Calculated properties

compound  symmetry  experiment  functional  E_form [eV per atom]
Na4Ba3SrH12  #6  -  DFT-r2SCAN  -0.47
LaRhP  #194  -  DFT-r2SCAN  -1.38
SrSbH  #11  -  r²SCAN+rVV10  -0.68
LuAl(BO3)2  #148  -  DFT-r2SCAN  -3.15
SrH2  Fm-3m  SrH2 (slightly distorted hcp, Pnma): formation enthalpy = -177.5 kJ/mol (298 K)  r²SCAN+rVV10  -0.65
Bi2TeCl  R-3m  -  r²SCAN+rVV10  -0.52
antimony oxysulfide  #129  -  optB86b-vdW  -0.65
CsIn5Te8  #12  -  r²SCAN+rVV10  -0.54
Li3Cu4S4  #10  -  r²SCAN+rVV10  -0.74
Zr4CN3  I4/mmm  -  DFT-r2SCAN  -1.75
ZnSnSb2  I-42d  -  DFT-r2SCAN  -0.11
SrHg2Tl  #123  -  DFT-r2SCAN  -0.37